First-principles data

When a surface N atom (bonded to H and Si, and to Ru of the adsorbate; accepting an H bond from N; level with the adsorbate-free surface's top heavy atom) beside the adsorbed product of the step N-H* + Ru(EtCp)2 → N-Ru(EtCp)* + EtCpH on β-Si3N4(0001) surface with 6.0 NH2 and 6.0 NH groups per nm² (θ = 0.67 nm⁻²) is calculated with r2SCAN ΔSCF on r2SCAN+rVV10 geometries (remark: its lab check passed, but had no case like this; the product may have lower forms), the N 1s XPS peak position on a binding-energy scale zeroed at the adsorbate-free surface's vacuum level and calibrated with one measured line is 400.58 eV, the N 1s core-level shift with respect to the substrate line is 0.16 eV, the initial-state part of BE(N 1s) − BE(substrate N 1s) is 0.48 eV and the final-state contribution to the N 1s core-level shift relative to the substrate peak is -0.32 eV. When the gas-phase reaction Co(CO)3 → Co(CO)2 + CO is calculated with a collision-limit estimate on CCSD(T)//PBE0-D3(BJ) (remark: not checked against measurements), the log10 of the upper limit to the high-pressure-limit rate constant (s⁻¹) at 200 °C is 3.9, the log10 of the upper limit to the high-pressure-limit rate constant (s⁻¹) at 300 °C is 6.2 and the log10 of the upper limit to the high-pressure-limit rate constant (s⁻¹) at 400 °C is 7.9. When the reaction BH3(g) → BH2* + H* (dissociative adsorption; BH2 goes to the Ge atom and H to the Si atom) at the two atoms of one dimer (bare Si and bare Ge) on Si(001)-(2×1) with all other surface sites capped by H (surface supercell of 2.36 nm²) is calculated with RPBE//r2SCAN+rVV10 (remark: r2SCAN+rVV10 missed its lab check on barriers), the Ea (relative to the adsorbed state) is 0.08 eV and the ΔETS with reactants at infinite separation as reference is -1.33 eV. We ran LAK on r2SCAN geometries on a Ga atom (neighbours O at 1.80, 1.81, 1.87 and 1.91 Å; nearest metal Zn at 2.81 Å; 4.84 Å from the defect) at an O vacancy holding one H (charge 0; as H on metal; the missing O was bonded to 1 In, 1 Ga and 1 Zn; nearest metals Zn at 2.1 Å, Ga at 2.2 Å, In at 2.3 Å, Zn at 2.8 Å and In at 3.0 Å) in a-InGaZnO4 (low density, 5.24 g/cc) (remark: not checked against measurements; a learned potential made the glass; the isotropic part lacks core polarization; this form is never the stable one in HSE06) and found that its Ga-69 isotropic HFCC is 52.7 MHz, its ⁶⁹Ga hyperfine tensor principal component with the smallest absolute value is 49.2 MHz, its principal value of A(⁶⁹Ga) with the second-largest magnitude is 49.5 MHz and its largest-magnitude ⁶⁹Ga A-tensor principal component is 59.3 MHz. We ran transition-state theory on ωB97M-V//r2SCAN+rVV10 on H2O adsorbed on a full inhibitor layer of butanethiol (bound by BuSH + OH* → C4H9S* + H2O; 3.1 per nm²) on a-Ta2O5 with a surface OH coverage of 4.7 per nm² (supercell area of 1.27 nm²) (remark: r2SCAN+rVV10 missed its lab check on layers' densities and losses; one patch of a glass that a learned potential made; the slab has a lower form) and found that its Arrhenius desorption activation energy of the intact molecule at 250 °C is 0.80 eV, its lg(k_des/s⁻¹), molecular desorption, T = 150 °C is 7.1, its lg(k_des/s⁻¹), molecular desorption, T = 250 °C is 9.0, its lg(k_des/s⁻¹), molecular desorption, T = 350 °C is 10.2 and its lg(k_des/s⁻¹), molecular desorption, T = 450 °C is 11.1. We ran RPBE on B in an interstitial position at the (011) twin GB of C54 TiSi2 (solute coverage of one atom per 1.13 nm², a < b < c setting) (remark: not checked against measurements; the fracture surfaces are metastable) and found that its Δ(2γ_int) per solute atom in the Rice-Wang model, solute in the as-cleaved position (negative = embrittling) is -0.57 eV. When the gas-phase reaction GaEt3(PMe3) → GaEt3 + PMe3 is calculated with CCSD(T)//PBE0-D3(BJ), the BDE_298 is 80.4 kJ mol⁻¹. We ran r2SCAN+rVV10//rev-vdW-DF2 on the reaction Ir(C2H4)2(acac)* → Ir(CH3C(O)CC(CH3)O)(C2H4)2* + H* on Ir(111) (acac: acetylacetonate) (remark: this method puts whole depositions too far uphill) and found that its reaction energy E_rxn, non-interacting separate adsorbates is -0.51 eV. When gaseous SiHMeCl (name: chlorohydrido(methyl)silicon) is calculated with binary-encounter-Bethe (BEB) theory on Hartree-Fock orbitals with an ωB97M-V threshold (remark: not checked against measurements), the maximum total ionisation cross section by electron impact is 9.71 Å² and the electron impact energy at maximum σ_ion is 66 eV. We ran HISS on an extra hydrogen atom in an interstitial position near the Al2O3/SiC(0001) boundary (4H polytype) (5.2 Å into the 4H-SiC from interface 1, the Si face, (0001), of 4H-SiC against Al2O3, bonded to 1 C + 1 Si at charge +1, bonded to 4 Si at charge -1) (remark: one site in one model; the same calculation in HSE06 missed its lab check) and found that its (+1/-1) charge transition level above the VBM of 4H-SiC is 2.15 eV. We ran ωB97M-V/SMD//B3LYP-D4 on the reaction of H3O⁺(aq) with the InN model cluster In(OH)2(H2O)-NHIn(OH)2(H2O) that hydrolyzes the In–N bond (extra explicit H2O: 3, etchant: 1 mol/L, reaction type: hydrolysis) (remark: this method missed its lab check; includes the metal's uptake of water; the metal may hold too few waters; forms with a further bridge, which can be much lower, were left out) and found that its electronic energy of the reactant complex relative to the isolated reactants is -156.0 kJ mol⁻¹, its electronic energy of the transition state relative to the separated reactants (In-N breaks and 2 H transfers) is -78.9 kJ/mol and its electronic energy of the product complex relative to the isolated reactants is -149.1 kJ mol⁻¹. When a free-standing 1.27 nm diameter [100] nanowire of W (Im-3m) (25 atoms per repeat) is calculated with RPBE on rescaled r2SCAN geometries, the electronic density of states at the Fermi energy, N(EF) is 0.705 states/(eV atom). We ran r2SCAN on carbon in an interstitial position (C_i) in monoclinic gallium oxide (overall spin moment 0 μB when the defect charge is 0, 1 μB when it is -1, metastable arrangement when it is 0) (remark: this method missed its lab check) and found that its acceptor level (0/−) above Ev is 2.67 eV and its acceptor level (0/−) below Ec is 0.35 eV. When the band of the umbrella of CH3 bonded to Si (3 modes per cell) at the reacting site after the step O-H* + SiMe3(NMe2) → O-SiMe3* + HNMe2 on germanium (100)-(2×1) surface with one OH group and one hydrogen atom per dimer and the groups lined up on one side of the row (simulation cell of 1.3 nm²) is calculated with rev-vdW-DF2 (remark: the product may have lower forms), the harmonic vibrational frequency (intensity-weighted average) is 1237 cm⁻¹. We ran ωB97M-V//r2SCAN+rVV10 on the reaction BH3(g) + H* → BH2* + H2(g) (exchange with a surface group; the two bonds swap partners) at a surface Si atom on biaxially strained H-covered Si(001)-(2×1), ε = +1.5% (surface supercell of 2.44 nm²) (remark: not checked against measurements) and found that its binding energy before reaction (negative if bound) is -0.70 eV, its reaction energy ΔE, separated reactants → separated products is 0.08 eV, its ΔE_rxn from the separated reactants to the adsorbed products, prior to desorption is 0.03 eV and its E_des of the gaseous product is 0.05 eV. We ran rev-vdW-DF2 on SiHN(C(CH3)(NCH3))(CH3) adsorbed on Co/Si-terminated CoSi(100) (remark: this method missed its lab check) and found that its formation energy (gas-phase reference states: CH4, NH3, SiH4, H2) is 2.14 eV.